Computed values

We ran r2SCAN+rVV10 on antipolar orthorhombic (Pbca) Hf0.5Zr0.5O2 with Y on 12.5% of the cation sites and F on 6.25% of the anion sites (stress-free, one quasi-random Hf14Zr14Y4O60F4 cell) and found that its mean Bader charge on Y atoms is 2.26 e, its mean Bader charge on Hf atoms is 2.73 e, its mean Bader charge on Zr atoms is 2.69 e, its mean Bader charge on O atoms is -1.36 e and its mean Bader charge on F atoms is -0.82 e.

When Y/H co-doped HfO$_2$ (antipolar o-phase, Pbca, 6.25% Y on cation sites, 3.12% H on anion sites) (stress-free, one quasi-random Hf30Y2O62H2 cell) is calculated with r2SCAN+rVV10, the mean Bader charge on Y atoms is 2.22 e, the mean Bader charge on Hf atoms is 2.72 e, the mean Bader charge on O atoms is -1.37 e and the mean Bader charge on H atoms is -0.66 e.